amorphous InGaZnO4 of low density (5.53 g/cm³), In atom (bonded to 5 O; 3.84 Å from the defect) at an O vacancy holding two H (charge 0; as two H on metals; the missing O was bonded to 2 In, 1 Ga and 1 Zn; nearest metals Ga at 1.7 Å, Zn at 2.1 Å, In at 2.5 Å, In at 2.8 Å and Ga at 2.9 Å); r2SCAN meta-GGA (remark: such values missed their lab check, which had only other elements; a learned potential made the glass); ¹¹⁵In NMR quadrupolar coupling parameter C_Q: 326 MHz; EFG asymmetry parameter η: 0.69